DFT results

Task: estimate the r2SCAN meta-GGA result for Mg2ZrRh (I4/mmm).
Answer: interband ε_2 at 0.5 eV 79, interband ε_2 at 0.75 eV 54, interband ε_2 at 1 eV 43, interband ε_2 at 1.25 eV 29, interband ε_2 at 1.5 eV 26 and interband ε_2 at 2 eV 16

Task: estimate the r2SCAN meta-GGA result for Ca2OSe (P4/nmm).
Answer: hole effective mass m_h* in the (001) plane 4.6 m_0 and hole effective mass along the c axis 0.40 m_0

Task: estimate the r2SCAN meta-GGA result for Ni3Rh3Pt (R-3).
Answer: average QTAIM charge of Ni 0.22 e, average QTAIM charge of Rh -0.06 e and average QTAIM charge of Pt -0.48 e

Q: What does HSE06 hybrid DFT give for Cs2CuHgF6 (I4/mmm)?
A: The maximum absolute site-projected moment within Cu spheres is 0.81 μ_B.

Task: estimate the r2SCAN meta-GGA result for V2RuIr (P21/m).
Answer: formation energy -0.45 eV atom⁻¹

Task: estimate the r2SCAN meta-GGA result for beta-Na2PO3F.
Answer: density of states effective mass for electrons 0.53 m_0, electron effective density of states (Nc) at 300 K 9.8e+18 per cm³, energy distance from the lowest conduction band to the next 0.24 eV, hole effective mass 29 m_0, density-of-states mass m_d* for holes 22 m_0 and effective density of states in the valence band at 300 K 2.6e+21 per cm³

Task: estimate the r2SCAN+rVV10 result for Ca4PbBiF (Cmcm).
Answer: 6p orbital population per Bi atom (occupied states) 4.9, occupied Bi 6p band center relative to the valence band maximum -2.22 eV, 2p orbital population per F atom (occupied states) 5.8 and occupied F 2p band center relative to the valence band maximum -8.33 eV

Task: estimate the r2SCAN meta-GGA result for Ca2MgZn4Ga3 (P-4m2).
Answer: CIELAB lightness L* 78, CIE a* -5, b* (CIELAB color) -3 and C* 6

Q: What does r2SCAN+rVV10 give for TlBiZn2Cl8 (R-3)?
A: The Zn-site V_zz is -5.08 ×10²¹ V/m², the electric field gradient asymmetry η at the zinc nucleus is 0.00, the Zn quadrupolar coupling constant C_Q (absolute value) is 15.0 MHz and the highest NQR transition frequency for Zn is 4.50 MHz.

Q: What does r2SCAN meta-GGA give for TmScO2Te (P21/m)?
A: The 5d orbital population per Tm atom (occupied states) is 1.4, the occupied Tm 5d band center relative to the valence band maximum is -4.60 eV, the 3d orbital population per Sc atom (occupied states) is 1.3, the occupied Sc 3d band center relative to the valence band maximum is -4.46 eV, the 2p orbital population per O atom (occupied states) is 4.9 and the occupied O 2p band center relative to the valence band maximum is -4.81 eV.

Task: estimate the r2SCAN meta-GGA result for NaLuCu2P2 (P-3m1).
Answer: Re(ε) at 633 nm 18 and Im(ε) at 633 nm 13

Q: What does r2SCAN meta-GGA give for Y3Au2Zn (P4/mmm)?
A: The distance between the nearest yttrium and gold atoms is 3.07 Å and the distance between the nearest yttrium and zinc atoms is 3.09 Å.

Q: What does r2SCAN+rVV10 give for Cs3Ac2NpSe6 (C2/m)?
A: The Ac-site V_zz is 12.4 ×10²¹ V/m² and the electric field gradient asymmetry η at the actinium nucleus is 0.05.

Task: estimate the r2SCAN meta-GGA result for BiPtAlO6 (P-31c).
Answer: ratio of bulk to shear moduli (K/G) 1.62, longitudinal wave speed c_L 5.76 km s⁻¹, shear-wave speed c_s 3.35 km s⁻¹, average speed of sound 3.71 km s⁻¹, characteristic Debye temperature Θ 496 K and minimum lattice thermal conductivity 1.4 W/(m K)

Task: estimate the r2SCAN meta-GGA result for BaUPO2 (Cmcm).
Answer: absolute value of the spin moment μ_S at the U site (SOC included) 0.75 μ_B

Q: What does r2SCAN meta-GGA give for Sr2ZrRh4Sb3 (P-4m2)?
A: The average QTAIM charge of Sr is 1.38 e, the average QTAIM charge of Zr is 1.45 e, the average QTAIM charge of Rh is -0.93 e and the average QTAIM charge of Sb is -0.16 e.